Formula & Space group & System & Theory & Remark & Result \\
\hline
K₂PRb & Fm-3m & (110) slab, 11.2 Å film & HSE06 & - & calculated minimum direct energy gap 0.752 eV \\
Ba$_{2}$ScN$_{4}$ & I4/mmm & - & LDA & - & near-Fermi-level density of states (DOS, window half-width ≈ 0.4 eV) 1.018 states/eV per atom \\
TiNbMo$_{5}$ & Fmm2 & - & PBEsol & - & near-Fermi-level density of states (DOS, window half-width ≈ 0.2 eV) 0.826 states/eV per atom; modulus of rigidity (Hill average) 93.26 GPa; Young's modulus E in the Hill approximation 246.5 GPa; Poisson's ratio ν$_{H}$ in the Hill approximation 0.322; longitudinal sound velocity v$_{l}$ (polycrystalline) 6.151 km s⁻¹; transverse wave speed c$_{T}$ in a polycrystalline solid 3.153 km s⁻¹ \\
Rb$_{2}$PdH$_{2}$(001) surface & I4/mmm & 19.0 Å thick film & AM05 & - & calculated minimum direct energy gap 1.297 eV \\
Ta$_{3}$WMo(010) surface & C2/m & 9.1 Å thick film & PBEsol & - & near-Fermi-level density of states (DOS, window half-width ≈ 0.2 eV) 0.821 states/eV per atom \\
LaIrAl & Pnma & neutral Al vacancy defect, 24-atom supercell & r2SCAN & doubtful: the result may have an error that comes from the set-up or the analysis & average displacement of first-nearest-neighbor atoms away from the defect site 0.182 Å \\
CaTi$_{4}$O$_{8}$ & R$\bar{3}$m & substitutional N impurity at the O site (site 2 of 2), 3.12% N doping & HSE06 & doubtful: the cells may differ in a second way, such as a distortion that only some of them made, so their differences needn't come from the stated change & near-Fermi-level density of states (DOS, window half-width ≈ 0.4 eV) 0.129 states/eV per atom \\
ZnHgS$_{2}$ & Pmc2$_{1}$ & - & HSE12s & doubtful: it includes the strain energy of another functional's geometry & excess enthalpy over a mechanical mixture of P63mc ZnS and P63mc HgS 10.27 meV atom⁻¹ \\
SrCaGa2 & - & (010) film, about 8 Å thick (on the ordered crystal's own axes), with Cd for the outermost Ca & vdW-DF-C09 & doubtful & WF 2.9 eV \\
Zn$_{7}$S$_{3}$Se$_{4}$ & Imm2 & - & Stillinger-Weber (force field) & - & Debye temperature from elastic constants 299.0 K \\
CsAuCdSe$_{2}$ & C2/m & neutral Cd vacancy defect, 30-atom supercell & r²SCAN+D4 & doubtful: the moment doesn't fit the electron count, so bands are partly filled on this k-mesh & calculated maximum gap around the Fermi energy 2.126 eV; calculated HOMO-LUMO gap 0.000 eV \\
CoAuSn6 & R-3 & Pt substituting for Au, 1 in 4 & SOGGA11 & doubtful: it includes the strain energy of another functional's geometry & substitutional energy -0.6 eV \\
Ga$_{2}$PSb & C2/m & - & r2SCAN & - & volume 20 Å³ per atom \\
B11 TiAg(101) surface & P4/nmm & 13.5 Å thick film & HISS & - & calculated bandgap energy 0.0 eV \\
K3BAs2 & C2/c & (110) surface, 19.0 Å film & r2SCAN & - & ionization potential (IP) 3.0 eV \\
NaFeH$_{3}$(11$\bar{2}$0) surface & P6$_{3}$/mmc & 5.0 Å thick film & HSE06 & doubtful: the cells may be in different spin or electronic states, so their differences needn't come from the stated change & maximum atom-resolved spin moment 1.966 μB \\
Ag$_{8}$Ge(100) surface & I4/mmm & 4.3 Å thick film & r2SCAN & - & WF 4.1 eV \\
MgY$_{2}$HfO$_{6}$ & P2$_{1}$/c & - & HSE06 & - & calculated maximum gap around the Fermi energy 6.423 eV; calculated HOMO-LUMO gap 6.423 eV \\
BaAu$_{2}$SiSe$_{4}$(001) surface & I222 & 12.4 Å thick film & TM & - & calculated bandgap energy 1.4 eV \\
Sc4SbTe3 & C2/m & Se substituting for Te (site 1 of 2), 1 in 18 & LDA & - & near-Fermi-level density of states (DOS, window half-width ≈ 0.4 eV) 0.722 states/eV per atom \\
orthorhombic ZnSiN$_{2}$ & Pna2$_{1}$ & substitutional Sb impurity at the Zn site, on 1 of 8 sublattice sites & r²SCAN+D4 & doubtful: it includes the strain energy of another functional's geometry & substitutional energy 5.8 eV \\
Sr$_{2}$SiO$_{4}$(001) surface & Fddd & 9.7 Å thick film & r²SCAN+D4 & doubtful: it includes the strain energy of another functional's geometry & surface energy 0.9 J m⁻² \\
PtCo$_{7}$Si$_{3}$Ge & Pm & neutral B at an interstitial site, 24-atom cell, chemical potentials of the pure elements & PET-OMat-S (machine-learned potential) & - & defect formation energy 1.0 eV \\
InGa$_{2}$B$_{2}$P$_{5}$(11$\bar{2}$0) surface & R3m & 3.6 Å thick film & r2SCAN & - & CBM depth below vacuum 3.9 eV \\